DFT results

## ZrNiGe half-Heusler
HSE results
Nv*K* (electrons, HSE06): 5.5
minimum eigenvalue of the electron effective mass tensor at the HSE06 level: 0.50 m_e
maximum eigenvalue of the electron effective mass tensor at the HSE06 level: 0.50 m_e
smallest HSE06-calculated vertical energy difference between the electron band and the next band near the CB edge: 1.82 eV
assured HSE06 conduction-band complexity factor: 5.5
assured conduction-band density of states effective mass at the HSE06 level: 1.57 m_e

## Al1 C4 N1 Si4 (R3m, no. 160)
HSE results
Nv*K* (electrons, HSE06): 4.2
minimum eigenvalue of the electron effective mass tensor at the HSE06 level: 0.31 m_e
maximum eigenvalue of the electron effective mass tensor at the HSE06 level: 9.18 m_e
smallest HSE06-calculated vertical energy difference between the electron band and the next band near the CB edge: 0.86 eV
assured HSE06 conduction-band complexity factor: 4.2
assured conduction-band density of states effective mass at the HSE06 level: 1.20 m_e

## GaGeSe (P63mc)
HSE results
Nv*K* (electrons, HSE06): 0.9
minimum eigenvalue of the electron effective mass tensor at the HSE06 level: 0.12 m_e
maximum eigenvalue of the electron effective mass tensor at the HSE06 level: 0.13 m_e
smallest HSE06-calculated vertical energy difference between the electron band and the next band near the CB edge: 0.51 eV
assured HSE06 conduction-band complexity factor: 0.9
assured conduction-band density of states effective mass at the HSE06 level: 0.12 m_e

## LiBaP (P63/mmc)
HSE results
Nv*K* (electrons, HSE06): 5.1
minimum eigenvalue of the electron effective mass tensor at the HSE06 level: 0.39 m_e
maximum eigenvalue of the electron effective mass tensor at the HSE06 level: 0.53 m_e
smallest HSE06-calculated vertical energy difference between the electron band and the next band near the CB edge: 0.27 eV
assured HSE06 conduction-band complexity factor: 1.5
assured conduction-band density of states effective mass at the HSE06 level: 0.48 m_e

## GeTe2 (I-42d)
HSE results
Nv*K* (electrons, HSE06): 1.8
minimum eigenvalue of the electron effective mass tensor at the HSE06 level: 0.44 m_e
maximum eigenvalue of the electron effective mass tensor at the HSE06 level: 0.45 m_e
smallest HSE06-calculated vertical energy difference between the electron band and the next band near the CB edge: 0.00 eV
assured HSE06 conduction-band complexity factor: 1.8
assured conduction-band density of states effective mass at the HSE06 level: 0.67 m_e

## CsSmCdTe3 (Cmcm)
HSE results
remark: without spin-orbit coupling
Nv*K* (electrons, HSE06): 1.7
minimum eigenvalue of the electron effective mass tensor at the HSE06 level: 0.24 m_e
maximum eigenvalue of the electron effective mass tensor at the HSE06 level: 1.99 m_e
smallest HSE06-calculated vertical energy difference between the electron band and the next band near the CB edge: 0.16 eV
assured HSE06 conduction-band complexity factor: 1.7
assured conduction-band density of states effective mass at the HSE06 level: 0.78 m_e

## PbSe (I41/amd)
HSE results
Nv*K* (electrons, HSE06): 4.4
minimum eigenvalue of the electron effective mass tensor at the HSE06 level: 0.14 m_e
maximum eigenvalue of the electron effective mass tensor at the HSE06 level: 0.26 m_e
smallest HSE06-calculated vertical energy difference between the electron band and the next band near the CB edge: 0.13 eV
assured HSE06 conduction-band complexity factor: 4.1
assured conduction-band density of states effective mass at the HSE06 level: 0.39 m_e

## DyAgSe2 (I41md)
HSE results
remark: without spin-orbit coupling
Nv*K* (electrons, HSE06): 1
minimum eigenvalue of the electron effective mass tensor at the HSE06 level: 0.15 m_e
maximum eigenvalue of the electron effective mass tensor at the HSE06 level: 0.28 m_e
smallest HSE06-calculated vertical energy difference between the electron band and the next band near the CB edge: 0.11 eV
assured HSE06 conduction-band complexity factor: 1
assured conduction-band density of states effective mass at the HSE06 level: 0.22 m_e

## Be1 Ga1 N1 S1 (R3m, no. 160)
HSE results
Nv*K* (electrons, HSE06): 1
minimum eigenvalue of the electron effective mass tensor at the HSE06 level: 0.23 m_e
maximum eigenvalue of the electron effective mass tensor at the HSE06 level: 0.23 m_e
assured HSE06 conduction-band complexity factor: 1
assured conduction-band density of states effective mass at the HSE06 level: 0.23 m_e
minimum vertical separation between the two lowest conduction bands near the CBM (HSE06, up to 5 eV): 4.56 eV

## HgGa2Si6Se2 (R-3m)
HSE results
Nv*K* (electrons, HSE06): 17.1
maximum eigenvalue of the electron effective mass tensor at the HSE06 level: 4.61 m_e
smallest HSE06-calculated vertical energy difference between the electron band and the next band near the CB edge: 0.03 eV
assured HSE06 conduction-band complexity factor: 17.1
assured conduction-band density of states effective mass at the HSE06 level: 2.28 m_e
minimum vertical separation between the two lowest conduction bands near the CBM (HSE06, up to 5 eV): 0.03 eV

## Al2 As3 Ga1 (P6₃mc, no. 186)
HSE results
Nv*K* (electrons, HSE06): 1
minimum eigenvalue of the electron effective mass tensor at the HSE06 level: 0.10 m_e
maximum eigenvalue of the electron effective mass tensor at the HSE06 level: 0.28 m_e
smallest HSE06-calculated vertical energy difference between the electron band and the next band near the CB edge: 0.10 eV
assured HSE06 conduction-band complexity factor: 1
assured conduction-band density of states effective mass at the HSE06 level: 0.13 m_e

## Ge2 Se1 Zn1 (R3m, no. 160)
HSE results
Nv*K* (electrons, HSE06): 3
minimum eigenvalue of the electron effective mass tensor at the HSE06 level: 0.19 m_e
maximum eigenvalue of the electron effective mass tensor at the HSE06 level: 0.26 m_e
smallest HSE06-calculated vertical energy difference between the electron band and the next band near the CB edge: 1 eV
assured HSE06 conduction-band complexity factor: 3
assured conduction-band density of states effective mass at the HSE06 level: 0.48 m_e

## Cd1 O2 Sr1 (P3m1, no. 156)
HSE results
Nv*K* (electrons, HSE06): 1
minimum eigenvalue of the electron effective mass tensor at the HSE06 level: 0.32 m_e
maximum eigenvalue of the electron effective mass tensor at the HSE06 level: 0.38 m_e
assured HSE06 conduction-band complexity factor: 1
assured conduction-band density of states effective mass at the HSE06 level: 0.33 m_e

## NaLiCa4Sb2O2 (P2/m)
HSE results
Nv*K* (electrons, HSE06): 1.7
minimum eigenvalue of the electron effective mass tensor at the HSE06 level: 0.17 m_e
maximum eigenvalue of the electron effective mass tensor at the HSE06 level: 1.98 m_e
smallest HSE06-calculated vertical energy difference between the electron band and the next band near the CB edge: 0.38 eV
assured HSE06 conduction-band complexity factor: 1.7
assured conduction-band density of states effective mass at the HSE06 level: 0.47 m_e

## willemite-II Si₃N₄
HSE results
Nv*K* (electrons, HSE06): 7.9
minimum eigenvalue of the electron effective mass tensor at the HSE06 level: 0.67 m_e
maximum eigenvalue of the electron effective mass tensor at the HSE06 level: 0.67 m_e
smallest HSE06-calculated vertical energy difference between the electron band and the next band near the CB edge: 0.03 eV
assured HSE06 conduction-band complexity factor: 7.9
assured conduction-band density of states effective mass at the HSE06 level: 2.67 m_e

## F6 Ga1 Tm1 (Fm-3m, no. 225)
HSE results
remark: without spin-orbit coupling
Nv*K* (electrons, HSE06): 1
minimum eigenvalue of the electron effective mass tensor at the HSE06 level: 0.57 m_e
maximum eigenvalue of the electron effective mass tensor at the HSE06 level: 0.57 m_e
smallest HSE06-calculated vertical energy difference between the electron band and the next band near the CB edge: 2.54 eV
assured HSE06 conduction-band complexity factor: 1
assured conduction-band density of states effective mass at the HSE06 level: 0.57 m_e